Simulation summary

1. m-hafnium dioxide, Ru interstitial, defect charge +2, spin quantum number 1, point symmetry close to -1 (Ci): DD-PBE0 on HSE06 geometries (remark: the ground state is unsure) spin population summed over all Hf atoms -0.01 electrons, spin population summed over all O atoms 0.38 electrons, spin population summed over all Ru atoms 1.63 electrons